Calculated properties

Compound; Case; Theory; Remark; Initial-state Ga 1s core-electron binding energy (CEBE) relative to the mean of all Ga atoms, averaged across the 9 with bonds to 4 O [eV]; Initial-state Ga 1s core-electron binding energy (CEBE) relative to the mean of all Ga atoms, averaged across the 5 with bonds to 5 O [eV]
amorphous phase of In-Ga-Zn-O with 2:1:2 cation stoichiometry; 14 Ga atoms, defect-free, melt-quenched sample 6; r²SCAN; "not checked against measurements; a learned potential made the glass"; -0.08; 0.14